Calculated properties

Calculations on the reaction Hf(NMe2)* + F* + HNMe2(g) → Hf(NMe2)2* + HF(g) at a top Hf atom (originally bonded to 5 F and 1 O) on a-HfO2 surface, F surface density 6.7 nm⁻² (1.19 nm² cell) with ωB97M-V//r2SCAN+rVV10 (remark: not checked against measurements; one patch of a glass that a learned potential made; the surface is metastable, as it has a lower form) yield a ΔE of ligand uptake of 0.77 eV.
With r2SCAN on r2SCAN+rVV10 geometries, we obtain for a free-standing wurtzite (P6_3mc) ZnO(11-20) slab with 10 cation layers (with 1 × (O replaced by NH) on each face per 29 Å² cell) (remark: not checked against measurements; sensitive to the arrangement of H) an absolute difference in E_vac between the top and bottom surfaces of 0.01 eV.
Calculations on the gas-phase reaction cyclo[CH(SiH3)CHCHCHCH] → cyclo[C(SiH2)CHCHCHCH] + H2 with rev-vdW-DF2//PBE0-D3(BJ) (remark: not checked against measurements) yield a ΔrH(298 K) of 160.0 kJ/mol.
Calculations on the reaction TiCpCl2* → TiCpCl* + Cl* on Al-terminated Al3Ti(110) with RPBE//rev-vdW-DF2 yield an activation energy (Ea) relative to the adsorbed reactant state of 0.25 eV.
With r2SCAN+rVV10 + spin-orbit coupling, we obtain for two adjacent S vacancies across the layer in suspended single-layer 1T-ZrS2 (remark: a shallow level, mostly set by the cell's size; depends on the cell's size; such values missed their lab check) a transition level ε(1+/2+) measured from the VBM of 0.97 eV, a transition level ε(1+/2+) measured down from the CBM of 0.53 eV and a CTL (+2/+1) w.r.t. vacuum of -5.79 eV.
Calculations on gaseous MoSCl4 (name: tetrachlorosulfidomolybdenum) with binary-encounter-Bethe (BEB) theory on Hartree-Fock orbitals with an ωB97M-V threshold (remark: not checked against measurements; Hartree-Fock's electronic state may differ from DFT's) yield a total electron impact ionisation cross-section at 12 eV of 0.471 Å², a total electron impact ionisation cross-section at 15 eV of 2.44 Å², a total electron impact ionisation cross-section at 20 eV of 7.27 Å², a total electron impact ionisation cross-section at 30 eV of 13.5 Å², a total electron impact ionisation cross-section at 50 eV of 18.5 Å² and a total electron impact ionisation cross-section at 70 eV of 19.4 Å².
With rev-vdW-DF2, we obtain for C adlayer on the Ni(111) surface (0.85 nm² cell) (remark: the surface itself rearranges; may be far too high, as forms that rebuild the surface were set aside; the thin slab's top layer has slid) a work function at an adsorbate density of 13.0 nm⁻² of 5.56 eV and a Δq_Bader per adsorbate (mean, negative for electron gain) at 13.0 nm⁻² of -0.71 e.
With ωB97M-V//ωB97X-D3(BJ), we obtain for gaseous GeCl2(OMe2) (name: dichloro(dimethyl ether)germanium) (remark: not checked against measurements) a vertical ionization energy of 9.38 eV, an adiabatic ionization energy of 8.69 eV, an adiabatic electron affinity (optimised anion fragmented but still loosely held together) of 1.01 eV and a vertical detachment energy of the anion (weakly bound fragments) of 1.85 eV.
Calculations on the gas-phase dissociation Ni(CO)2(PH3)⁺ → Ni(CO)(PH3)⁺ + CO with ωB97M-V//ωB97X-D3(BJ) (remark: not checked against measurements; unsure, as CCSD(T) disagrees; the double hybrid and the other functionals disagree) yield a dissociation energy D_0 of 0.88 eV.
With HSE06 on r2SCAN geometries, we obtain for a Zn atom (bonded to 4 O; 2.84 Å from the defect) at interstitial H (charge -1; as H on metal; nearest metals Zn at 1.6 Å, Zn at 1.8 Å, Zn at 2.8 Å, Zn at 3.2 Å and Ga at 3.3 Å) in amorphous oxide of Ga and Zn in the atomic ratio 1:2 (remark: such values missed their lab check; a learned potential made the glass; usually not the lowest form at this charge; includes a lasting rearrangement of the glass) a ⁶⁷Zn quadrupolar coupling constant C_Q of 16.5 MHz.
With LC-ωPBE-D3(BJ)/SMD//B3LYP-D4, we obtain for aqueous-phase B–F bond cleavage in [B(OH)3-F]⁻ by H2O with assistance from HF (3 further explicit waters, etchant at 1 mol/L, dissociative path) (remark: this method missed its lab check) a Gibbs free energy of association of the separated reactants into the reactant complex at 25 °C of 11.5 kJ/mol, a Gibbs energy of the first transition state relative to the separated reactants (B-F breaks and H transfer, 25 °C) of 41.4 kJ/mol, a Gibbs energy of the first intermediate relative to the separated reactants (with the bond broken and nothing in its place, 25 °C) of 5.3 kJ/mol, a Gibbs free energy change from the isolated reactants to the second transition state (involving 2 H transfers) at 25 °C of 31.2 kJ/mol, a Gibbs free energy of the second intermediate (bond cleaved, nothing in its place) relative to the separated reactants at 25 °C of 3.7 kJ/mol and a TS3 free energy referenced to the free reactants (B-O bond making, 25 °C) of 37.5 kJ/mol.
With r2SCAN with a full core hole, we obtain for an O atom (neighbours Ga at 1.84 Å (which has 5 O), Zn at 1.92 Å (4 O), In at 2.10 Å (5 O)) in amorphous InGaZnO4 (cooled at 270 K/ps) (defect-free, quenched sample 3, 1 eV broadening, energy scale calibrated to ZnO's measured peak) (remark: such values missed their lab check; a learned potential made the glass) an O K-edge absorption threshold (taken at a cross-section of 0.25 Mb) of 531.50 eV, a centroid energy of the O K-edge absorption spectrum between 528 and 548 eV of 538.66 eV, a location of the 1st of 3 maxima in the O K-edge absorption cross-section of 535.7 eV, an energy position of oxygen K-edge XANES peak 2 of 3 of 540.1 eV and an O K-edge XANES peak position (peak 3 of 3) of 545.4 eV.